Simulation summary

MgHgSn2As3P (space group P1, no. 1), (001) plane strained biaxially by +2.25%; PBEsol0+SOC; calculated minimum direct band gap 1.112 eV; strain-induced change in total energy 6.397 meV per atom; mean biaxial stress (tension positive) 1.683 GPa
VTaNbC3 (space group Imm2); PBEsol (remark: without LO-TO splitting); maximum zone-center phonon frequency (no LO-TO splitting) 694 cm⁻¹
intermetallic WRuAl2 (space group Amm2, no. 38); PBEsol+DMFT; highest long-lived on-site d-electron moment in the paramagnetic (PM) phase 0.114 μB; largest instantaneous d-electron local moment 1.506 μB; mass enhancement m*/m 1.076
rubidium thallium indium oxide (Rb2TlInO4) (space group P2/m, no. 10), (010) plane strained biaxially by +2%; PBEsol; strain-induced change in total energy 5.806 meV per atom; mean biaxial stress (tension positive) 2.840 GPa
SrAl2C2 (space group P-3m1), +2.4% biaxial strain in the (0001) plane; r²SCAN; strain-induced change in total energy 14.36 meV per atom; mean biaxial stress (tension positive) 6.490 GPa
YAgSn2S4 (space group P2/m); LAK; calculated minimum direct band gap 1.172 eV
MoPtZn (space group P4mm); PBEsol; E_form -0.22 eV per atom
intermetallic MgHfPt2 (space group Fm-3m, no. 225); PBEsol; bulk modulus B0 173 GPa
copper germanide (Cu3Ge) (space group Pm-3m, no. 221); PET-OMAD-S (machine-learned potential); E_form -0.02 eV per atom
CsBe4P2As (space group P4/mmm); PBEsol (remark: doubtful: the gap is so narrow that the bands may be inverted); effective mass of electrons 0.34 mₑ
GeSn5C2 (space group R3m, no. 160); r²SCAN; volume per atom 22.3 Å^3/atom
GeSiC2 (space group P-4m2), +1% biaxial strain in the (001) plane; r²SCAN; volume per atom 11.2 Å^3/atom
cesium titanium oxide (Cs2Ti2O5) (space group C2/m, no. 12); SevenNet-0 (machine-learned potential); min. optical phonon freq. at Γ (imag. as negative) 39.77 cm⁻¹
barium strontium titanium oxide (BaSr2Ti3O9) (space group P4/mmm, no. 123); r²SCAN; E_form -3.44 eV per atom
intermetallic AgAl7 (space group P4/mmm, no. 123); EAM (force field); volume per atom 16.7 Å^3/atom
barium cadmium oxide (BaCdO2) (space group Pnma, no. 62), constrained to the SrCdO2 lattice; PBEsol (remark: without LO-TO splitting); maximum zone-center phonon frequency (no LO-TO splitting) 540 cm⁻¹
Sr3As2 (space group P-3m1); PBEsol; elastic stiffness coefficient c13 29.39 GPa; elastic stiffness coefficient c33 34.41 GPa; elastic stiffness coefficient c44 28.85 GPa; Poisson's ratio νH in the Hill approximation 0.291; longitudinal wave velocity of the polycrystalline aggregate 3.700 km s⁻¹; speed of sound (shear waves, polycrystal) 2.008 km s⁻¹
CsRbP2F8 (space group C2, no. 5); r²SCAN; static dielectric constant 5.9
HfTi2Pt4Bi4 (space group I-42m), on the lattice of HfTi2Pt4Sb4; PBE0-1/3+SOC; calculated VBM–CBM gap 2.01 eV
TaS2IBr (space group P-1, no. 2); r2SCAN+D3(BJ)-ATM (remark: doubtful); hole effective mass mh* harmonically averaged over directions 1.743 mₑ
beryllium cadmium selenide (BeCdSe2) (space group P-4m2, no. 115), (001) plane strained biaxially by -0.5%; PBEsol; strain-induced change in total energy 0.281 meV per atom; mean biaxial stress (tension positive) -0.390 GPa
stannite Ag2CdSnS4, constrained to the Ag2ZnSnS4 lattice; sX-LDA; calculated VBM–CBM gap 1.20 eV
In6AlAs7 (space group R3m), on the lattice of In6AlP7; PBEsol; calculated minimum direct band gap 0.354 eV
K2VI3F (space group Immm); HSE06; calculated VBM–CBM gap 2.81 eV